Simulation summary

With DFT (PBE), we obtain for C<sub>Ge</sub> (next to 1 Ge and 3 Si) in ordered Si<sub>0.5</sub>Ge<sub>0.5</sub> in P2/m, monoclinic (on 1 of 12 sublattice sites) a substitution energy E<sub>sub</sub> of 1.92 eV. Calculations on Bi<sub>Te</sub> in ordered GeTe<sub>0.25</sub>Se<sub>0.75</sub> in R3m, rhombohedral (on 1 of 4 sublattice sites) with AM05 (remark: doubtful: it includes the strain energy of another functional's geometry) yield a substitution energy E<sub>sub</sub> of 0.99 eV. Calculations on P<sub>Sb</sub> in Na<sub>3</sub>SbO<sub>4</sub> in P-43n, cubic (on 1 of 4 sublattice sites) with DFT (PBE) (remark: doubtful: it includes the strain energy of another functional's geometry) yield a substitution energy E<sub>sub</sub> of -5.31 eV. With DFT (PBEsol), we obtain for Sb<sub>Se</sub> (next to 1 Hg and 3 Mg) in ordered Hg<sub>0.5</sub>Mg<sub>0.5</sub>Se in P6<sub>3</sub>mc, hexagonal (on 1 of 16 sublattice sites) a substitution energy E<sub>sub</sub> of 2.70 eV. Calculations on Si<sub>P</sub> in NaSnP in Cmc2<sub>1</sub>, orthorhombic (biaxially strained by +1% in the ordered crystal's own (10-10) plane, 1 out of 8) with MACE-MPA-0 (machine-learned potential) yield a substitution energy E<sub>sub</sub> of 1.22 eV. With PET-OMAD-S (machine-learned potential), we obtain for Al<sub>Ge</sub> in ordered Ge<sub>0.2</sub>Si<sub>0.8</sub> in C2/m, monoclinic (on 1 of 6 sublattice sites) a substitution energy E<sub>sub</sub> of 0.68 eV. Calculations on As substituting for Se in HfSnS3Se in P3m1 (1 in 4) with rVV10 yield a substitution energy E<sub>sub</sub> of 2.09 eV. With r2SCAN+rVV10, we obtain for Br<sub>Te</sub> (3-fold site) in GeBi<sub>2</sub>Te<sub>4</sub> in R-3m, rhombohedral (on 1 of 16 sublattice sites) a substitution energy E<sub>sub</sub> of -0.16 eV. With r2SCAN meta-GGA, we obtain for Hf<sub>Nb</sub> in Ta<sub>2</sub>NbWMo<sub>2</sub> in Cmm2, orthorhombic (on 1 of 4 sublattice sites) a substitution energy E<sub>sub</sub> of 0.57 eV. With DFT-LDA, we obtain for Pb<sub>Bi</sub> (site 1 of 3) in nevskite (BiSe) (on 1 of 18 sublattice sites) (remark: doubtful: it includes the strain energy of another functional's geometry) a substitution energy E<sub>sub</sub> of 0.45 eV. Calculations on Al substituting for Si in gamma-Fe2SiO4 in Fd-3m (1 in 4) with DFT-LDA yield a substitution energy E<sub>sub</sub> of -0.31 eV. Calculations on Bi substituting for Sn in K2Sn2O3 in I213 (1 in 8) with SevenNet-l3i5 (machine-learned potential) yield a substitution energy E<sub>sub</sub> of 1.23 eV. Calculations on As substituting for Ge in antifluorite Mg2Ge in Fm-3m (1 in 8) with TPSS yield a substitution energy E<sub>sub</sub> of -0.55 eV. With PW91, we obtain for P<sub>Si</sub> (next to 4 Si) in ordered Sn<sub>0.125</sub>Si<sub>0.875</sub> in P-43m, cubic (on 1 of 28 sublattice sites) (remark: doubtful: it includes the strain energy of another functional's geometry) a substitution energy E<sub>sub</sub> of 0.39 eV. With DFT (PBEsol), we obtain for Ti<sub>Nb</sub> in WC-type NbN (on 1 of 18 sublattice sites) a substitution energy E<sub>sub</sub> of -0.56 eV. With DFT (PBEsol), we obtain for Sn substituting for Ga (site 1 of 2) in Ga2InBAs4 in Pm (1 in 8) a substitution energy E<sub>sub</sub> of 0.83 eV.